adsorbate-free GaAs(001)-β2(2×4), reaction 2 P (top layer) → P2(g) + a dimer vacancy (desorption of a group V dimer) at the two atoms of one dimer (bare P and bare P), the dimer is a top one, 2.55 nm² cell
functional: RPBE//r2SCAN+rVV10
remark: not checked against measurements
E_rxn to fully separated products: 2.18 eV

monoclinic HfO2 (space group P21/c), C on O's site, on the O site with 4 Hf neighbours at a mean 2.20 Å, net spin 0 μB at charge 0 and 1 μB at charge -1
functional: HSE06 + one-dimensional multiphonon theory
remark: one charge is never the lowest (negative U); a lower electronic state was found; the carrier changes its orbital on the way; one vibration describes it poorly; from an extrapolated curve; near or past the s-wave limit, so it only shows fast capture; such values missed their lab check badly, and real capture can be far faster
direct multiphonon electron capture cross-section at 300 K, charge state 0: 7.6e-15 cm²
direct multiphonon electron capture cross-section at 150 K, charge state 0: 6.5e-15 cm²
direct multiphonon electron capture cross-section at 450 K, charge state 0: 8e-15 cm²
direct multiphonon electron capture coefficient at 300 K for the defect in charge state 0: 7.1e-08 cm³/s
local Arrhenius activation energy of the electron-capture cross-section σ_n at about 300 K, trap charge 0 before capture: 0.01 eV

hydrogenated amorphous silicon nitride (SiN:H) with 20% H (modelled as Si44N62H26), reaction Si-H + HF → Si-F + H2 of one molecule with one Si-H bond, at one 1.48 Å bond picked for a low transition state, with the attacked Si bonded to H at 1.48, N at 1.69, N at 1.72 and N at 1.78 Å, and the leaving H to 1 Si, in the product
functional: r2SCAN+rVV10
remark: the glass is a bond-switching model
r(Si_attacked–F_molecule): 1.62 Å

near-interface Ge dangling bond backed by three Ge, HfO2 on Ge(001), 0.7 Å into the Ge from interface 2, the lower (001) face of Ge against HfO2, total charge 0, reaction: Ge• + H2 → Ge-H + H
functional: r2SCAN+rVV10
remark: one path at one site in one model; the released atom ends up bonded, not free; an end point may not be fully relaxed; more than one step, with one saddle converged; the path dips below its end; not checked against measurements
reverse energy barrier: 0.56 eV

m-ZrO2(-111) hydroxylated with 4.5 bridging OH nm⁻², reaction [C4H9O]* + Ru(tmm)(CO)3 → [C4H9O]Ru(tmm)(CO)2* + CO (Ru(tmm)(CO)3 = tricarbonyl(trimethylenemethane)ruthenium) at a full inhibitor layer of butanal (bound by butanal + H* → C4H9O*; 3.0 per nm²), 1.33 nm² cell
functional: ωB97M-V//r2SCAN+rVV10
remark: not checked against measurements
adsorbed-product state energy with respect to the isolated reactants: 1.15 eV

gaseous GaMe2Cl, name: chlorodimethylgallium
functional: B2GP-PLYP-D3(BJ)//ωB97X-D3(BJ)
remark: not checked against measurements
adiabatic IP: 9.36 eV
adiabatic electron affinity: 0.39 eV
VDE (anion): 1.42 eV

clean amorphous InGaZnO4 surface, surface Ga atom (bonded to 3 O, and to F of the adsorbate; 1.6 Å below the adsorbate-free surface's top heavy atom) beside reacted F2 (split into F (on Ga and Zn) and F (on Zn)), coverage 0.86 per nm²
functional: PBEsol ΔSCF on r2SCAN+rVV10 geometries
remark: its lab check passed, but had no case like this; one small patch, and a learned potential made the glass; other products may be lower
ΔE_B(Ga 2p3/2) relative to the substrate line: 0.05 eV

OH-terminated α-cristobalite SiO2(101) bearing 4.9 single Si–OH groups per square nanometer, O atom (in C4H9Cl2HfO; bonded to C and Hf; accepting an H bond from O) of the adsorbed product of the step O-HfCl3* + tBuOH → O-HfCl2(OtBu)* + HCl (earlier: HfCl4 binds at O-H and loses Cl as HCl), coverage 0.61 per nm²
functional: PBEsol ΔSCF on r2SCAN+rVV10 geometries
remark: not checked against measurements; the product may have lower forms
core-level O 1s binding-energy shift (relative to O bonded to H and C in gaseous tBuOH): -1.31 eV

amorphous phase of In-Ga-Zn-O with 1:3:2 cation stoichiometry, O atom (bonded to 1 In and 2 Zn; 3.45 Å from the defect) at an O vacancy (charge 0; the missing O was bonded to 1 In and 2 Ga; nearest metals Ga at 1.5 Å, Ga at 1.6 Å, In at 2.7 Å, Zn at 3.3 Å and In at 3.5 Å)
functional: r2SCAN meta-GGA
remark: not checked against measurements; a learned potential made the glass; with the core hole its sign may differ
initial-state oxygen 1s core-electron binding energy minus its mean value in the film without defects: -0.55 eV
O 1s BE shift (initial state only, same atom, defective minus pristine): 0.07 eV

180° domain wall on the (31-40) plane in wurtzite GaN, an IDB* with a kink every 3½ cells, whose step moves those kinks, at +3% biaxial strain across the polar axis
functional: r2SCAN+rVV10
remark: not checked against measurements; small changes of the gap are unreliable
calculated band gap E_g (of a single domain, on the supercell's k-mesh): 1.98 eV
calculated band gap E_g (with the walls, on the supercell's k-mesh): 1.95 eV
valence band maximum referenced to the monodomain VBM: 0.04 eV
conduction-band edge shift relative to a single domain: 0.01 eV

clean amorphous Al2O3 surface, reaction SiMe3(NMe2) → SiMe3* + NMe2* (dissociative adsorption), 1.11 nm² cell
functional: r2SCAN+rVV10
remark: one patch of a glass that a learned potential made
zero-point vibrational energy (ZPVE) correction to the barrier from the adsorbed state: -0.02 eV
ZPE correction to the TS energy (relative to separated reactants): -0.01 eV
zero-point energy correction to the adsorption energy before reaction: 0.01 eV
zero-point correction to the reaction energy (from the separated reactants to the product): 0.01 eV

gaseous In(NHMe)3, name: tris(methylamido)indium
functional: binary-encounter-Bethe (BEB) theory on Hartree-Fock orbitals with an ωB97M-V threshold
remark: not checked against measurements
total electron-impact ionization cross section at the peak: 20.1 Å²
electron energy E_max at peak ionization cross section: 77 eV